[DFT-HSE06] Al2 O5 Zr1 (Cmcm): atomic volume = 11 Å³/atom